DFT results

r2SCAN predicts that Ru at the Σ9 (111)/(-1-15)[1-10] asymmetric tilt grain boundary in fcc Cu (substitutional (Cu replaced), solute loading 1.0 atoms per nm²) (remark: a lower structure may exist) has a shortest ruthenium-copper distance of 2.54 Å, a net atomic charge of the Ru solute from Bader analysis of -0.23 e and a change in grain boundary normal expansion with respect to the clean boundary of 0.02 Å.